Crystal & Space group & Theory & Remark & Formation energy referenced to the R-3m phases of Mo2Mn3Co and Mo2V3Co [meV atom⁻¹] \\
\hline
Mo2MnV2Co & No. 12 & LDA (VWN) & doubtful: it includes the strain energy of another functional's geometry & -32.58 \\